Computed values

Formula; Symmetry; Case; Theory; Remark; Calculated band gap [eV]; lab value
ordered Ga0.2Al0.8N; #87; -4.5% uniaxial deformation along [100]; HSE06 hybrid DFT; -; 4.7; -
Sc5SbBi4; Immm; -; DFT (PBEsol); -; 0.0; -
Te2Se; #160; (0001)-plane biaxial strain: +2.4%; GW (G₀W₀@r2SCAN); -; 0.5; -
ordered Hf0.8Zr0.2S2; #12; [010]–[001] shear strain: +1.5%; HSE06+D3(BJ); -; 1.8; -
ZnAl2C; #166; -; HSE06 hybrid DFT; -; 0.0; -
Rb2SBr4; I4/mmm; +4.5% shear strain between [100] and [001]; evGW@r2SCAN; -; 5.1; -
ordered Ga0.875Al0.125Se0.625S0.375; #156; [1-100]–[11-20] shear strain: +4.5%; HSE06+D3; -; 1.9; -
HfFePd6; #123; using the HfTiPd6 cell parameters; DFT (PBEsol); -; 0.0; -
W2MoSe4Te2; #156; -; HSE06+D3; -; 1.2; -
In2Te; Fmm2; +5.4% shear strain between [100] and [010]; HSE06 hybrid DFT; -; 0.0; -
carbon dioxide-III; #64; at 6 GPa; RS-DDH; -; 10.9; -
ordered Hf0.8Ti0.2SSe; #156; -; HSE06+D3(BJ); doubtful: the run may have ended in a false, metastable or unconverged electronic or spin state; 0.5; -
Nb3VAu2; #12; -; HISS; -; 0.0; -
In2PAs; Pm; +2.4% biaxial strain in the (001) plane, other dimensions held; HSE06 hybrid DFT; -; 0.5; -
Ba2MgAs2; #72; -; DD-RSH-CAM; -; 1.3; -
C6H10S2; P21/c; -1.5% biaxial strain in the (001) plane; HSE06+D3; -; 4.6; -
NbMoS2Se2; R3m; at 3 GPa; HSE06 hybrid DFT; -; 0.0; -
Ti3PbO; #221; -; r2SCAN+SOC; -; 0.0; -
ordered Hf0.5Zr0.5SSe; #12; -; HSE06+D3(BJ); -; 1.1; -
ordered Ta1.5Nb0.5SnS6; #1; -; HSE06 hybrid DFT; -; 1.2; -
ZrPt2Ga; #131; -; HSE06 hybrid DFT; -; 0.0; -
La2Hf2O5Se2; #139; (001)-plane biaxial strain: -0.75%; HSE06 hybrid DFT; -; 2.7; -
SrCaPb; #62; [010]–[001] shear strain: +3.6%; r2SCANh; -; 0.9; -
GaAl6NAs6; Cm; +2.4% uniaxial strain along [100]; HSE06 hybrid DFT; -; 0.9; -
LiTlTiF6; #149; (0001)-plane biaxial strain: -1.5%; EV93; -; 3.8; -
WCoNi2Ge2; #99; using the WPdNi2Ge2 cell parameters; optPBE-vdW; -; 0.0; -
C6H13ClN2; Cmc21; at 1 GPa; TASK; -; 6.5; -
AlInBi4Se8; P2/m; +2% uniaxial strain along [100]; HSE06 hybrid DFT; -; 0.0; -
Li2AgAsI6; R-3; at 4 GPa; HSE06 hybrid DFT; -; 2.5; -
MgCd2Hg2Te5; I-4m2; -2% uniaxial strain along [001]; HSE06 hybrid DFT; -; 1.0; -
Ti4InN2S; #187; -; WC; -; 0.0; -
copper indium diselenide (CuInSe2); #166; -; mBEEF; -; 0.0; CuInSe2 (chalcopyrite, I-42d): band gap 1.0 eV (298 K)